Simulation summary

Within ωB97M-V//ωB97X-D3(BJ), the dipolar dissociation (DD) channel e⁻ + PdCl2 → Cl⁻ + [PdCl]⁺ + e⁻ (gas phase) (remark: not checked against measurements) is found to have an Eth (thermochemical, 0 K) of 8.29 eV.
Within ωB97M-V//ωB97X-D3(BJ), the gas-phase dissociative ionization e⁻ + Ru(dmbd)(CO)3 → Ru(dmbd)(CO)2⁺ + CO + 2 e⁻ (dmbd: 2,3-dimethylbutadiene) (remark: not checked against measurements; far from the other functionals) is found to have an Eth (thermochemical, 0 K) of 8.37 eV.
Within PBE0-D3(BJ)//ωB97X-D3(BJ), the gas-phase dissociative electron attachment e⁻ + HfPh(OMe)3 → Hf(OMe)3⁻ + Ph (remark: not checked against measurements) is found to have an Eth (thermochemical, 0 K) of 3.43 eV.
the gas-phase dissociative electron attachment e⁻ + InEt2(hmds) → InEt(hmds)⁻ + C2H5 (hmds: bis(trimethylsilyl)amido) was studied in ωB97M-V//ωB97X-D3(BJ) (remark: not checked against measurements), where its Eth (thermochemical, 0 K) equals 0.61 eV.
the gas-phase dissociative electron attachment e⁻ + CF3CH2OCF2CHF2 → CHF2CFOCH2CF3⁻ (as loosely held pieces) + F (parent molecule: 1,1,2,2-tetrafluoroethyl 2,2,2-trifluoroethyl ether) was studied in r2SCAN-D4//ωB97X-D3(BJ) (remark: not checked against measurements), where its Eth (thermochemical, 0 K) equals 1.88 eV.
the electron-attachment-induced cleavage of vapor-phase RuCl2(NH2) into neutral RuCl(NH2) and the atomic chlorine anion was studied in PBE0-D3(BJ)//ωB97X-D3(BJ) (remark: not checked against measurements), where its Eth (thermochemical, 0 K) equals -0.40 eV.
Within PBE0-D3(BJ)//ωB97X-D3(BJ), the gas-phase ion-pair formation e⁻ + N2O → N2⁺ + O⁻ + e⁻ (parent molecule: nitrous oxide) (remark: not checked against measurements) is found to have an Eth (thermochemical, 0 K) of 16.39 eV.
the gas-phase dissociative electron attachment e⁻ + VCl → V⁻ + Cl was studied in CCSD(T)//ωB97X-D3(BJ) (remark: not checked against measurements), where its Eth (thermochemical, 0 K) equals 3.77 eV.
the fragmentation of an isolated InCl2(OSiH3) molecule into InCl2⁻ and SiH3O upon electron attachment was studied in r2SCAN-D4//ωB97X-D3(BJ) (remark: not checked against measurements), where its Eth (thermochemical, 0 K) equals 0.23 eV.
Within ωB97M-V//ωB97X-D3(BJ), the electron-attachment-induced cleavage of vapor-phase GeHI3 into neutral GeHI2 and the atomic iodine anion (remark: not checked against measurements) is found to have an Eth (thermochemical, 0 K) of -0.49 eV.
the gas-phase dissociative electron attachment e⁻ + BrNO → NO + Br⁻ was studied in CCSD(T)//ωB97X-D3(BJ) (remark: not checked against measurements), where its Eth (thermochemical, 0 K) equals -2.17 eV.
OH⁻ formation via the gas-phase ion-pair process Rh(OH) + e → OH⁻ + Rh⁺ + e was studied in PBE0-D3(BJ)//ωB97X-D3(BJ) (remark: not checked against measurements; an atom's spin-orbit lowering may be too small), where its Eth (thermochemical, 0 K) equals 8.86 eV.
the polar dissociation of an isolated CH2FCHF2 molecule by electron impact to isomerized CHF2CH2⁺ and F⁻ (parent molecule: 1,1,2-trifluoroethane) was studied in CCSD(T)//ωB97X-D3(BJ) (remark: not checked against measurements), where its Eth (thermochemical, 0 K) equals 9.00 eV.
the gas-phase dissociative ionization e⁻ + RuCpMe(CO) → RuCp(CO)⁺ + CH3 + 2 e⁻ was studied in r2SCAN-D4//ωB97X-D3(BJ) (remark: not checked against measurements), where its Eth (thermochemical, 0 K) equals 8.98 eV.
the F-loss channel forming BCl⁻ in DEA to gaseous BFCl was studied in r2SCAN-D4//ωB97X-D3(BJ) (remark: not checked against measurements), where its Eth (thermochemical, 0 K) equals 5.58 eV.
Within B2GP-PLYP-D3(BJ)//ωB97X-D3(BJ), the RuO2⁺ + OH⁻ channel in the electron-impact ion-pair dissociation of gas-phase RuO2(OH) (remark: not checked against measurements) is found to have an Eth (thermochemical, 0 K) of 11.68 eV.